Task: estimate the optB88-vdW//rev-vdW-DF2 result for the reaction Ru(Me-amd)2(CO)2* → Ru(Me-amd)2(CO)* + CO* on Ru(10-15) precovered with 11.8 H per nm² (1.69 nm² cell, Me-amd: N,N'-dimethylacetamidinate) (remark: the same calculation in rev-vdW-DF2 missed its lab check on clean surfaces' barriers; DFT didn't follow the whole path).
Answer: ETS(covered) − ETS(clean), both relative to the gas phase 1.64 eV

Task: estimate the RPBE//rev-vdW-DF2 result for the reaction Mo(N(CH3)2)4* → Mo(CH3NCH2)(N(CH3)2)3* + H* on Si-terminated tetragonal MoSi2(112) precovered with 3.6 N(CH3)2 per nm² (surface cell area 1.65 nm²) (remark: the clean surface was searched harder than the layer; it binds differently on the clean surface).
Answer: ETS(covered) − ETS(clean), both relative to the gas phase 1.38 eV

Q: What does r2SCAN+rVV10//rev-vdW-DF2 give for the surface reaction H2O2* → OOH* + H* over Rh(111) at a Me-amd coverage of 2.5 per nm² (1.57 nm² cell, Me-amd: N,N'-dimethylacetamidinate) (remark: the same calculation in rev-vdW-DF2 missed its lab check on clean surfaces' barriers; the slab's lower magnetic state isn't used; a reactant or product has no intact minimum; the clean surface's value is doubtful; the clean surface's cell may differ in width)?
A: The ETS(covered) − ETS(clean), both relative to the gas phase is -0.11 eV.

Task: estimate the r2SCAN+rVV10//rev-vdW-DF2 result for the reaction Mo(C6H6)2* → Mo(cyclo[CCHCHCHCHCH])(C6H6)* + H* on Mo(321) precovered with 10.8 H per nm² (surface cell area 1.67 nm²) (remark: the same calculation in rev-vdW-DF2 missed its lab check on clean surfaces' barriers; the clean surface was searched harder than the layer; it binds differently on the clean surface).
Answer: ETS(covered) − ETS(clean), both relative to the gas phase 2.41 eV